{"compound": "tricalcium phosphate", "space_group": "R-3m", "measured": "Ca3(PO4)2 (phase not stated): formation enthalpy -4137.6 kJ/mol, or -3.2987 eV/atom (298 K)", "method": "r2SCAN", "E_form [eV/atom]": -3.1}
{"compound": "MgBeBN", "space_group": "P63/mmc", "method": "r2SCAN", "E_form [eV/atom]": -0.8}
{"compound": "Sn3Ge2Te5", "space_group": "R3m", "method": "r²SCAN+rVV10", "E_form [eV/atom]": -0.2}
{"compound": "Lu4C3", "space_group": "I-43d", "method": "HSE06", "E_form [eV/atom]": -0.4}
{"compound": "silver hexaselenohypodiphosphate", "space_group": "C2/m", "method": "r2SCAN", "E_form [eV/atom]": -0.1}
{"compound": "Ta4O", "space_group": "I4/mmm", "method": "PBEsol", "E_form [eV/atom]": -0.7}
{"compound": "calcium titanate", "space_group": "R-3c", "measured": "CaTiO3 (β): formation enthalpy -1660.6 kJ/mol (298 K)", "method": "r²SCANh", "E_form [eV/atom]": -3.5}
{"compound": "Hf2CS2", "space_group": "R-3m", "method": "HSE06+D3", "E_form [eV/atom]": -1.4}
{"compound": "Y4Mg3In14Sn3N24", "space_group": "P3", "method": "r2SCAN", "E_form [eV/atom]": -0.5}
{"compound": "Sc2PdAg", "space_group": "Fm-3m", "method": "PBEsol", "E_form [eV/atom]": -0.6}
{"compound": "Sr2AgCuO4", "space_group": "C2/m", "method": "r²SCAN+U", "E_form [eV/atom]": -1.8}
{"compound": "LiCu2Bi9", "space_group": "P3m1", "method": "r²SCAN+rVV10", "E_form [eV/atom]": 0.0}
{"compound": "CaPb3Te4", "space_group": "Pm-3m", "method": "r²SCAN+rVV10", "E_form [eV/atom]": -0.8}
{"compound": "Ag2AuGe", "space_group": "Pmm2", "method": "r2SCAN", "E_form [eV/atom]": 0.1}
{"compound": "tin monoxide", "space_group": "P-43n", "measured": "SnO (P4/nmm): formation enthalpy -67.7 kcal/mol (291 K)", "method": "r²SCAN+rVV10", "E_form [eV/atom]": -1.4}
{"compound": "MgWO4", "space_group": "C2/m", "measured": "MgWO4 (P2/c): formation enthalpy -1518.3 kJ/mol (298 K, drop solution calorimetry)", "method": "r²SCANh", "E_form [eV/atom]": -2.6}
{"compound": "Al3Te5", "space_group": "Pnnm", "method": "r2SCAN", "E_form [eV/atom]": -0.5}
{"compound": "Fe5AlSi4", "space_group": "P4/mmm", "method": "r2SCAN", "E_form [eV/atom]": -0.3}
{"compound": "ordered Hg0.5Cd0.25Zn0.25Se0.25S0.75", "space_group": "P1", "method": "r²SCAN+rVV10", "E_form [eV/atom]": -0.5}
{"compound": "CsMg6Al5Te14", "space_group": "P1", "method": "r2SCAN", "E_form [eV/atom]": -0.9}
{"compound": "K2V3O8", "space_group": "P4bm", "method": "HSE06", "E_form [eV/atom]": -2.5}
{"compound": "Li6Zn5Mo11N22", "space_group": "P3m1", "method": "r²SCAN+rVV10", "E_form [eV/atom]": -0.6}
{"compound": "Sb2TeS2", "space_group": "R-3m", "method": "r²SCAN+rVV10", "E_form [eV/atom]": -0.1}
{"compound": "NbN", "space_group": "P-62m", "measured": "NbN (phase not stated): formation enthalpy -59 kcal/mol, or -1.28 eV/atom (298 K)", "method": "r2SCAN", "E_form [eV/atom]": -1.3}